First-principles data

| Formula | Case | Theory | Remark | Result |
|---|---|---|---|---|
| amorphous HfO₂ with 6.7 OH/nm² | reaction [C2H5O]* + MoCl5 → Cl* + [C2H5O]MoCl4 at a full inhibitor layer of ethanol (bound by EtOH + OH* → C2H5O* + H2O; 5.9 per nm²), less one molecule per cell,, A = 1.19 nm² per cell | optB88-vdW//r2SCAN+rVV10 | not checked against measurements; one patch of a glass that a learned potential made; the separated products may be too high | ΔE, separated reactants → separated products -0.80 eV |
| reaction H2* → 2 H* on Si-terminated tetragonal MoSi2(112) precovered with 14.5 O per nm² | in-plane cell area 1.24 nm² | r2SCAN+rVV10//rev-vdW-DF2 | not checked against measurements; the surface itself rearranges; the layer has a lower arrangement that the search missed; may include a further rebuilding of the surface | ΔEr (each adsorbed species calculated separately) -1.04 eV |
| reaction Ti(N(CH3)2)2(CH3)Cl* + H* → Ti(N(CH3)2)2Cl* + CH4* on Al-terminated Al3Ti(110) | - | optB88-vdW//rev-vdW-DF2 | this method puts whole depositions too far uphill | ΔEr (each adsorbed species calculated separately) -0.60 eV |
| OSG network (SiCOH) of composition Si₂₇C₁₈O₄₅H₅₄ with 1.5 silicon atoms per CH3 group | reaction Si-O + NH3 → Si-NH2 + H-O of one molecule with one Si-O bond, one bond chosen as representative, 1.63 Å long, coordination 3 O + 1 C at the attacked Si and 2 Si at the leaving O, angle at that O 148° | PBE0-D3(BJ) on r2SCAN+rVV10 geometries | the same calculation in r2SCAN+rVV10 missed its lab check on reaction energies; the glass is a bond-switching model | energy of reaction from the separated gas molecule and glass, negative when energetically favored 0.62 eV |